Computed values

r2SCAN+rVV10 predicts that Ga3HfBr7 [Cm] has a distance to the convex hull of 80 meV per atom, an atomization energy per atom of 3.35 eV/atom, a theoretical density of 4.63 g cm⁻³ and a formation enthalpy with spin-orbit coupling of -0.973 eV/atom. r²SCAN gives TiNb6Rh [Cmmm] an interband ε2 at 3 eV of 17 and an interband ε2 at 5 eV of 14. r²SCAN gives Pd6AuBi2 [C2/m] a 6p orbital population per Bi atom (occupied states) of 3.0 and a DOS-weighted average of E − EF over occupied Bi 6p states of -4.21 eV. r2SCAN+rVV10 gives KLiTl2Cl8 [I-4] a formation energy per atom of -1.33 eV/atom. r2SCAN+U shifted to the HSE06 gap gives Ca2MnSbO6 [P-1] a long-wavelength limit of the optical refractive index n∞ of 2.03, an ion-clamped dielectric constant of 4.11, a RI at 589 nm of 2.11, a Δn (long-wavelength limit) of 0.086, a refractive-index anisotropy at 589 nm of 0.088 and a direct optical absorption onset E_onset at 1 μm⁻¹ of 2.80 eV. r²SCAN predicts that CaYF5 [C2/c] has a shortest Y–F distance of 2.24 Å and a shortest Ca–F distance of 2.37 Å. r2SCAN+rVV10 gives RbK2Sn2Cl7 [Imm2] a shortest Sn–Cl distance of 2.52 Å, a shortest K–Cl distance of 2.93 Å and a shortest Rb–Cl distance of 3.41 Å. r2SCAN+U gives Li4CaCu3F12 [Im-3] a cell volume per atom of 9.8 Å^3/atom. r2SCAN+rVV10 shifted to the HSE06 gap gives C24H12Br2F8N6O2 [P-1] a long-wavelength limit of the optical refractive index n∞ of 1.85, an ion-clamped dielectric constant of 3.42, a RI at 589 nm of 1.94, a Δn (long-wavelength limit) of 0.686, a refractive-index anisotropy at 589 nm of 0.834 and a V-number of 11. r²SCAN gives Nb5VRu4 [C2/m] a formation energy per atom of -0.26 eV/atom. r2SCAN shifted to the HSE06 gap gives Ca4Al6PoO12 [I-43m] a long-wavelength limit of the optical refractive index n∞ of 1.75, an ion-clamped dielectric constant of 3.06, a RI at 589 nm of 1.80, a V-number of 20, a direct optical absorption onset E_onset at 1 μm⁻¹ of 3.72 eV and a computed onset energy in excess of the band gap Eg of 0.03 eV. r²SCAN gives Ba3ZnIn4 [Pmmn] a modulus of rigidity (G) of 13.5 GPa, a modulus of elasticity of 35.1 GPa, a Poisson's ratio (μ) of 0.30, a theoretical density of 5.58 g cm⁻³, a bulk modulus −V(∂P/∂V) of 28.4 GPa and a universal elastic anisotropy index of 3.1. r2SCAN+rVV10 gives C3H9Al3NO14P3 [Cc] a distance to the convex hull of 67 meV per atom, an atomization energy per atom of 5.15 eV/atom and a theoretical density of 2.22 g cm⁻³. r²SCAN predicts that Ba3Cu2Sn7 [Cmmm] has a DOS at the Fermi level (SOC included) of 0.41 per eV per atom. r²SCAN predicts that Ca2Pd2Au [Immm] has an unsigned quadrupole coupling constant (QCC) of Pd of 222 MHz and a frequency of the uppermost Pd NQR line of 64.3 MHz. r²SCAN predicts that PdAu3In3Sn3 [P3m1] has a plasma frequency ωp of 6.04 eV, an rms band velocity at the Fermi level of 9.78 ×10⁵ m/s, a ρλ of 13.7 ×10⁻¹⁶ Ω m², a lowest Drude plasma frequency of 3.91 eV, a largest intraband plasma frequency of 6.87 eV and a ρ × λ (best axis) of 10.6 ×10⁻¹⁶ Ω m². r²SCAN gives Y2Ti2O7 [Cmc21] a Pugh's ratio B/G of 3.21, a longitudinal sound velocity vL of 6.73 km/s, a shear wave velocity of 3.16 km/s, a mean sound velocity vm of 3.55 km/s, a characteristic Debye temperature Θ of 465 K and a κph,min of 1.4 W m⁻¹ K⁻¹. r²SCAN predicts that Ca2CoRu3B4 [P-4m2] has a shortest Co–B distance of 2.04 Å, a shortest Ru–B distance of 2.04 Å and a shortest Ca–B distance of 3.03 Å. r2SCAN+rVV10 gives IrNb3S8 [C2/c] a formation energy per atom of -1.01 eV/atom. r2SCAN+U predicts that RaCoO3 [P6_3/mmc] has a formation energy per atom of -1.90 eV/atom. r2SCAN+rVV10 predicts that I-copper tungsten sulfide has a conduction-band effective mass of 1.40 m₀. r2SCAN+rVV10 predicts that Tl5AsS4Cl2 [Amm2] has a me* along a of 0.23 m₀, an effective electron mass in the b direction of 0.41 m₀ and a me* along c of 1.7 m₀. r²SCAN gives VFe4Au [F-43m] a magnitude of the V spin magnetic moment with spin-orbit coupling of 2.36 μB, a magnitude of the Fe spin magnetic moment with spin-orbit coupling of 2.73 μB and a total spin magnetic moment with spin-orbit coupling of 8.03 μB per formula unit. r²SCAN predicts that C15 NbCo2 [Fd-3m] has a Curie temperature of 728 K, a TMF of 949 K, a Curie–Weiss temperature of 949 K and a bandwidth of the spin-wave dispersion of 436 meV.